Calculated properties

hydroxylated (-111) surface of monoclinic HfO2 (2.3 terminal OH/nm², 2.3 bridging OH/nm², 2.3 H2O/nm²), surface Hf atom (bonded to 7 O; 2.0 Å below the adsorbate-free surface's top heavy atom) beside intact adsorbed Hf(NMe2)4, adsorbate coverage of 0.76 per nm²
functional: r2SCAN+rVV10
remark: at best metastable, as a reacted form is lower; a bond of the surface opens
shortest bond length Hf-O: 2.04 Å
longest bond length Hf-O: 2.31 Å